Simulation summary

orthorhombic BaSn2S5 (Pccn); HSE06; computed least direct gap: 2.58 eV; computed band gap with spin-orbit coupling: 2.52 eV [measured: BaSn2S5 (orthorhombic): band gap 2.35 eV (single crystal, approximate value)]